Computed values

| Crystal | Space group | Case | Functional | Remark | ²⁷Al principal hyperfine constant A_ii (smallest in magnitude) [MHz] | Principal ²⁷Al hyperfine coupling of second-largest magnitude [MHz] | Largest-magnitude principal component of A(²⁷Al) [MHz] |
|---|---|---|---|---|---|---|---|
| wurtzite AlN | - | Al-site Y complexed with N-site C (YAl–CN), charge 0, spin 1/2, about C3v symmetry, nucleus: Al with 4 N at 1.89 to 1.95 Å, 7.15 Å from the atom with the most spin | HSE06 | the isotropic part lacks core polarization | 0.74 | 0.74 | 1.50 |
| α-Al2O3 | R-3c | Cu interstitial complexed with O-site N (Cu_i–N_O), charge -1, spin 1/2, about C1 symmetry, nucleus: Al with 5 O at 1.79 to 2.08 Å and 1 Cu at 2.12 Å, with the most spin | HSE06 | this charge is never the stable one; the isotropic part lacks core polarization | 1091 | 1091 | 1182 |
| 4H-SiC | P6_3mc | Si-site Al complexed with Si-site Al (AlSi–AlSi), 4H polytype, charge 0, spin 1, on the quasi-cubic site of Si and the quasi-cubic site of Si, about Cs symmetry, nucleus: Al with 4 C at 1.96 to 2.00 Å, part of the defect, 1.99 Å from the atom with the most spin, mean of 2 alike | HSE06 | the ground state is unsure; probably depends on the cell's size; the isotropic part lacks core polarization | -15.3 | -24.0 | -27.2 |